1. K2RbFrOCl2 (space group No. 107): SCAN+rVV10 calculated energy gap 1.2 eV
2. ordered Ba0.5Sr0.5 (space group No. 59): HSE12s calculated energy gap 0.0 eV
3. CoTeI (space group No. 59), at 3 GPa: HSE06 calculated energy gap 0.0 eV
4. AlK3P2 (space group No. 72): PBE0 calculated energy gap 2.2 eV